{"formula": "NiTe2", "sg": "Pnnm", "xc": "LDA", "density of states within about 0.2 eV of the Fermi level [states/eV per atom]": 0.589}
{"formula": "ordered Al0.5Ga0.5P", "sg": "P-4m2, no. 115", "case": "4/4 SL", "xc": "r²SCAN", "remark": "doubtful", "lattice thermal conductivity along the c axis at 300 K [W/(m K)]": 28.57}
{"formula": "Ba2Pt2Zn", "sg": "Immm", "xc": "r²SCAN", "density [g/cm³]": 9.318, "mean distance to the nearest neighbour [Å]": 2.912, "lattice constant a [Å]": 4.519, "lattice constant b [Å]": 5.870, "lattice constant c [Å]": 9.813, "mean distance from the Pt site to its 2 nearest neighbours [Å]": 2.650}
{"formula": "Sc2CoPt3Ag2", "sg": "Fmmm, no. 69", "xc": "r²SCAN", "mean distance from Co to its 12 nearest neighbours [Å]": 2.825}
{"formula": "Heusler ZrRu2Sn", "case": "-0.5% (001) biaxial strain", "xc": "PBEsol", "lowest optical phonon at the zone centre (negative if imaginary) [cm⁻¹]": 187.9}
{"formula": "L21 TiCu2Al", "case": "(001) in-plane biaxial strain of +1.6%, no out-of-plane cell relaxation", "xc": "HISS", "remark": "without LO-TO splitting", "highest zone-center phonon frequency [cm-1]": 289}
{"formula": "CuF3", "sg": "C2/m", "case": "-1.6% biaxial strain in the (001) plane", "xc": "r2SCAN+D3(BJ)", "calculated band gap [eV]": 1.70}
{"formula": "V2IrC", "sg": "R3m, no. 160", "case": "under uniaxial strain of +1% in the [11-20] direction", "xc": "PET-OMat-S (machine-learned potential)", "remark": "without LO-TO splitting", "highest zone-center phonon frequency [cm-1]": 728}